[harmonic transition-state theory on rev-vdW-DF2] Ir(CO)* → Ir* + CO* on the Si-terminated IrSi(011) surface (b < a < c setting) with 15.3 Si nm⁻² preadsorbed, slab area 1.57 × 10⁻¹⁴ cm² per cell (remark: this method missed its lab check on clean surfaces' barriers; the surface itself rearranges; the layer rearranges into a lower form than its reference; an adsorbed state may be short-lived; the barrier may be far too high, as the path may not begin at the reactant's lowest pose; the layer is metastable; only an estimate, as no saddle converged): log₁₀ of the forward rate constant k_f (s⁻¹) at 200 °C = 7.5, log₁₀ of the forward rate constant k_f (s⁻¹) at 300 °C = 8.4, log₁₀ of the forward rate constant k_f (s⁻¹) at 400 °C = 9.0
[r²SCAN+rVV10//rev-vdW-DF2] reaction RuCl2(CO)3* → RuCl(CO)3* + Cl* on Ru/Si-terminated CsCl-type RuSi(110) with 3.1 N(CH3)2 per nm² preadsorbed, slab area 0.97 × 10⁻¹⁴ cm² per cell (remark: the same calculation in rev-vdW-DF2 missed its lab check on clean surfaces' barriers; the surface itself rearranges; the barrier may be too high, as the path starts above the reactants' lowest state): intrinsic activation energy of the surface step, from the adsorbed reactant = 1.32 eV
[rev-vdW-DF2] bare tetragonal SrTiO3(001), TiO2-ended, ordered monolayer of the amine C4H11N (R-NH2 → RNH2*, R = butyl), packing density 4.95 molecules/nm², 3 per supercell (remark: this kind of calculation missed its lab check; such changes were mostly too negative): change in work function after coating, taken as the vacuum-level step with band bending neglected = -2.85 eV
[r2SCAN] W-site vacancy on the Si-terminated (101) surface of C11b WSi2, non-reconstructed surface, lowest-γ termination (remark: not checked against measurements; its lowest form is Si vacancy plus Si on W's site; a lower form of the defect may exist; may depend on the cell's size; may not be converged with the cell's size; uses lower magnetic states in which it wasn't relaxed; this ideal face wouldn't be stable in equilibrium): effective formation energy (stoichiometric bulk reference, 300 °C) = 1.16 eV